Calculated properties

At the transition-state theory on optB88-vdW//r2SCAN+rVV10 level, the reaction MoO2Br* + H2 → MoHOBr(OH)* on TiN(111) with a complete layer of O on the next layer's N sites and H on every third O, carrying the product of O-H* + MoO2Br2 → O-MoO2Br* + HBr (0.93 nm² surface unit cell, gas-phase pressure of 10 Pa) (remark: not checked against measurements; a higher saddle may lie on the way; other bonds change too; the reference surface relaxed to a lower form) shows an Arrhenius activation energy of the reaction from the adsorbed state at 250 °C of 1.36 eV, a log10 of the forward rate constant from the adsorbed state (s⁻¹) at 250 °C of -3.7, a decadic logarithm of the reverse reaction rate constant, k in s⁻¹, at 250 °C of 3.7 and a log10 of forward reaction events per site per second at 250 °C, disregarding the reverse reaction of -10.4.